DFT results

crystal	case	functional	remark	calculated mean energy of the minority-spin Ge s level in the gap (above the valence band edge) [eV]	calculated bottom of the minority-spin Ge s level in the gap (above the valence band edge) [eV]	calculated top of the minority-spin Ge s level in the gap (above the valence band edge) [eV]	filling of the minority-spin Ge s level in the gap [%]	share on Ge of the minority-spin Ge s level in the gap [%]
InAlP2:Ge (P-4m2, [Ge] = 3.4×10²⁰ cm⁻³, 3.12% of Al sites)	atomically ordered alloy, neutral dopants on a regular lattice, r2SCAN cell of the dopant-free crystal, SOC off	LAK on r2SCAN geometries	not checked against measurements	2.23	2.01	2.30	1	28